Calculated properties

Formula & Space group & System & Method & Wavenumber of the lowest-lying optical phonon at the Brillouin zone centre (negative if imaginary) [1/cm] \\
\hline
wurtzite ZnS & P6_3mc & - & r2SCAN & 73.07 \\
Ni1 Si4 Ti1 & Amm2 & - & MACE-MPA-0 (machine-learned potential) & 47.84 \\
InGaAlAs3 & P3m1 & - & SevenNet-0 (machine-learned potential) & 42.59 \\
N2 O1 Si1 Ti1 & Cc & +1% uniaxial strain along [001], other dimensions held & PBEsol & 139.2 \\